compound & symmetry & functional & remark & ΔEf [eV/atom] \\
\hline
Hf4RhCd & P4/mmm & TPSS & - & -0.36 \\
ordered Al0.5In1.5SnS & C2 & DFT (LDA) & doubtful: it includes the strain energy of another functional's geometry & -0.25 \\
BaCu2S2 & P-3m1 & DFT (r2SCAN) & - & -1.05 \\
LaYOs2Ge2Si4 & Amm2 & DFT (PBEsol) & - & -0.63 \\